DFT results

orthorhombic Nd<sub>3</sub>Si<sub>2</sub>O<sub>8</sub>Cl (Pnma, #62) by DFT (r2SCAN) => average on-site IFC (Nd) 227 N/m, average on-site IFC (Si) 720 N/m, average on-site IFC (O) 271 N/m, average on-site IFC (Cl) 72 N/m
orthorhombic Mn<sub>2</sub>B by DFT (r2SCAN) => F<sub>vib</sub>(50 K) 65 meV/atom, F<sub>vib</sub>(100 K) 64 meV/atom, F<sub>vib</sub>(200 K) 57 meV/atom, F<sub>vib</sub>(298 K) 43 meV/atom, F<sub>vib</sub>(600 K) -37 meV/atom, F<sub>vib</sub>(1000 K) -199 meV/atom
triclinic Sr<sub>2</sub>Cu(HSeO<sub>3</sub>)<sub>2</sub>(SeO<sub>3</sub>)<sub>2</sub> (P-1, #2) by r2SCAN and HSE06 => max. polar LO freq. 3411 1/cm
TbNiGe2 (Cmcm) by DFT (r2SCAN) => electron–phonon coupling constant λ 0.46, relative contribution of the three lowest phonon branches to λ 21 %, superconducting transition temperature neglecting 4f magnetic moments 0.68 K, SC transition temperature including gap anisotropy in the absence of 4f moments 0.90 K, critical temperature T<sub>c</sub> from McMillan's formula with 4f magnetism ignored 0.78 K, Allen–Dynes T<sub>c</sub> neglecting 4f magnetic moments 0.79 K